Ca2Hg3Tl3 (space group Im-3m, No. 229)
functional: DFT (r2SCAN)
calculated band gap: 0.00 eV

MgCr2Te4 (space group Fd-3m)
functional: r2SCAN+rVV10
calculated band gap: 0.37 eV

Mn2Co (space group Pnma, No. 62)
functional: DFT (r2SCAN)
calculated band gap: 0.00 eV

PbLu2Se4 (space group I-4m2, No. 119)
functional: hybrid DFT (HSE06)
calculated band gap: 1.84 eV